DFT results

At the PET-OMAD-S (machine-learned potential) level, InN3Y2 in No. 71 shows a lowest zone-center optical phonon frequency (negative if imaginary) of 107.0 cm-1.
At the optB88-vdW level, α-OSn shows a lowest zone-center optical phonon frequency (negative if imaginary) of 100.5 cm-1.
According to MACE-MPA-0 (machine-learned potential), Ni6PbSb in No. 123 has a lowest zone-center optical phonon frequency (negative if imaginary) of 83.81 cm-1.
According to RPBE, α-Ti in No. 194 has a lowest zone-center optical phonon frequency (negative if imaginary) of 137.0 cm-1.